Simulation summary

Task: estimate the PET-OMat-S+D3(BJ) (machine-learned potential) result for a sheet of monoclinic W2S3Te (No. 10) (1 layer).
Answer: E_form -0.62 eV atom⁻¹

Q: What does PBEsol give for a (110)-oriented triclinic Ag2PdCoF6 surface (No. 2) (12.8 Å film)?
A: The surface energy σ is 0.57 J m⁻².

Task: estimate the r2SCAN+D3(BJ) result for a neutral Zn-on-Pt antisite (Zn_Pt) (7-fold site) in triclinic Ba3Pt4Zn7 (No. 2) (28-atom cell).
Answer: density of states within about 0.4 eV of the Fermi energy 0.415 states/eV per atom

Task: estimate the BEEF-vdW result for a sheet of TiSnTaS6 (Cm) (1 layer).
Answer: electron work function 5.87 eV

Task: estimate the LDA result for a sheet of monoclinic HBiSe2O6 (No. 9) (1 layer).
Answer: mh* (harmonic average over directions) 2.554 m_0

Q: What does HSE06 give for a neutral Hf vacancy (8-fold site) in Hf5Pt3 (P63/mcm) (32-atom cell, Pt-rich) (remark: doubtful: it includes the strain energy of another functional's geometry)?
A: The formation energy E_f is -0.79 eV.

Q: What does SG4 give for In4GaTe3Se2 (R-3m) (remark: doubtful)?
A: The density of states within about 0.2 eV of the Fermi energy is 0.469 states/eV per atom.

Task: estimate the PBEsol result for a neutral vacancy on the O sublattice (V_O) (site 2 of 3) in orthorhombic BaSn2O3 (No. 29) (24-atom cell).
Answer: mean outward displacement of first-shell atoms from the defect site -0.059 Å and largest displacement of a host atom 0.393 Å

Task: estimate the r2SCAN result for orthorhombic CsBi2F7 (No. 65).
Answer: calculated smallest direct gap 4.212 eV

Q: What does EAM (force field) give for Ag4Al7 (C2/m)?
A: The cell volume per atom is 16.7 Å^3/atom.

Task: estimate the WC result for a (001)-oriented orthorhombic La5YIn6 surface (No. 71) (8.2 Å film).
Answer: calculated band gap 0.00 eV

Q: What does HSE06 give for P incorporated on the S sublattice (P_S) (site 1 of 4) in rhombohedral Zn7S4Se3 (No. 160) (8.33% P)?
A: The calculated largest spacing between adjacent energy levels near the Fermi level is 2.512 eV and the calculated E_LUMO − E_HOMO is 0.000 eV.

Task: estimate the LDA result for cubic VCr3Pt12 (No. 229).
Answer: E_form -0.27 eV atom⁻¹

Task: estimate the sX-LDA result for a sheet of monoclinic Sn3Ge2S2Se8 (No. 8) (1 layer) (remark: doubtful).
Answer: electron affinity 5.74 eV

Q: What does PBEsol give for a neutral vacancy on the Sn sublattice (V_Sn) (site 2 of 4) in trigonal AuCu5Sn4Bi2 (No. 156) (36-atom cell)?
A: The density of states within about 0.4 eV of the Fermi energy is 0.383 states/eV per atom.

Q: What does r2SCAN+rVV10 give for Pb incorporated on the Sb sublattice (Pb_Sb) (site 1 of 2) in trigonal SnSb4Te7 (No. 164) (1 in 12) (remark: doubtful)?
A: The energy of substitution is -0.62 eV.

Q: What does HSE06 give for Mo incorporated on the Nb sublattice (Mo_Nb) (3-fold site) in Nb4AlC3 MAX phase (12.5% Mo)?
A: The density of states within about 0.4 eV of the Fermi energy is 0.285 states/eV per atom.

Q: What does BLYP give for a neutral In-on-Hf antisite (In_Hf) (site 2 of 2) in monoclinic Hf2InTe4 (No. 10) (28-atom cell)?
A: The density of states within about 0.4 eV of the Fermi energy is 0.348 states/eV per atom.

Q: What does LDA give for a neutral vacancy on the Te sublattice (V_Te) (site 3 of 5) in monoclinic Pb4Sn3Se2Te5 (No. 8) (42-atom cell, from the pure elements)?
A: The formation energy E_f is 2.35 eV.

Task: estimate the HSE12s result for a (11-20)-oriented hexagonal K4MgCdSn2 surface (No. 187) (5.2 Å film).
Answer: calculated smallest direct gap 0.539 eV

Task: estimate the r2SCAN result for vanadium incorporated on the Pb sublattice (site 1 of 2) in orthorhombic red lead (Pb3O4) (No. 55) (1 in 12).
Answer: a-axis lattice constant 6.900 Å, length of lattice vector b 9.839 Å, cell parameter along the c axis 3.399 Å, doped-site bond distance d_avg, averaged over the 6 nearest neighbours 1.931 Å and change in cell volume per atom -3.319 %

Task: estimate the r2SCAN result for Cu substituting for Pt in LiBa2PtO6 (Fm-3m) (1 in 4).
Answer: density of states within about 0.4 eV of the Fermi energy 0.824 states/eV per atom

Task: estimate the PBEsol result for tetragonal Rh3NiZn4 (No. 123).
Answer: E_form -0.35 eV atom⁻¹

Task: estimate the PBEsol+DMFT result for Mn substituting for Co in NbIr2Co (P4/mmm) (1 in 8).
Answer: maximum dynamically screened moment of a d shell in the paramagnetic state 2.815 Bohr magnetons and largest equal-time local magnetic moment of any d shell 3.161 Bohr magnetons